Computed values

TaWO6 (tantalum tungsten oxide) (space group #225) by r2SCAN meta-GGA → volume 14 Å³ per atom
C11H18O4 (space group #4) by r2SCAN+rVV10 → volume 8 Å³ per atom
Fe2HfIn (space group Pmma) by r2SCAN meta-GGA → volume 17 Å³ per atom
La4PTe2S (space group #10) by r2SCAN+rVV10 → volume 30 Å³ per atom